When subsurface interstitial O in stepped Ru(10-15) (1.0 O atoms/nm², most stable site 2.15 to 4.3 Å deep) is calculated with BEEF-vdW on rescaled rev-vdW-DF2 geometries (remark: the same calculation in rev-vdW-DF2 missed its lab check on pure metals), the oxygen absorption energy from H2O gas with release of H2 gas (positive = endothermic) is 3.38 eV and the E − E(O on surface) is 4.06 eV.
We ran HSE06 on Mn on Ga's site in InGaZnO4 (P2/m) (Ga and Zn ordered in rows, charge 0, spin 2, about Cs symmetry, nucleus: In with 6 O at 2.14 to 2.25 Å, 3.63 Å from the atom with the most spin, mean of 2 alike) (remark: the isotropic part lacks core polarization) and found that its Fermi contact hyperfine parameter a of ¹¹⁵In is 9.49 MHz and its axial hyperfine parameter b for indium-115 (with A∥ = a + 2b) is 0.73 MHz.
When W(CO)6 adsorbed at the bare (-111) face of monoclinic HfO2 (coverage 0.76 per nm², intact) is calculated with r2SCAN+rVV10, the Q_Bader(adsorbate), net is -0.20 e and the E_vac(after adsorption) − E_vac(before adsorption) is 0.35 eV.
We ran r2SCAN+rVV10 on rev-vdW-DF2 geometries on an ordered monolayer of the silanetriol C12H28O3Si (O-H* + R-Si(OH)3 → O-Si(OH)2R* + H2O, R = dodecyl) on α-quartz SiO2(0001) with 9.7 geminal silanols per nm² (4.87 molecules per nm², 1 per cell) (remark: this kind of calculation missed its lab check; such changes were mostly too negative; the silanes aren't cross-linked; includes a rearrangement of the surface) and found that its Φ_coated − Φ_uncoated (step in E_vac at zero band bending) is -1.51 eV.
When trifluoroacetylacetone (enol) adsorbed on bare Rh(111) (coverage 1.01 per nm², intact) is calculated with vdW-DF2 (remark: the same calculation in r2SCAN+rVV10 missed its lab check), the electronic adsorption energy ΔE_ads, exothermic negative is -0.71 eV.
We ran r2SCAN + defect scattering theory on the N_i defect in cubic Mo3Si (Pm-3n) (remark: not checked against measurements) and found that its residual resistivity per atomic percent in the dilute limit is 15.5 μΩ cm per at.%.
We ran RPBE-D3//r2SCAN+rVV10 on CO on Si(111) terminated by one H atom per surface Si atom (coverage 0.87 per nm², intact) (remark: not checked against measurements) and found that its electronic adsorption energy ΔE_ads, exothermic negative is -0.10 eV.
We ran HSE06 on Nb on Mo's site in free-standing monolayer MoS2 (2H) under 2% biaxial tension (remark: not checked against measurements) and found that its E_f(q=0), references bcc Nb and bcc Mo is -0.64 eV.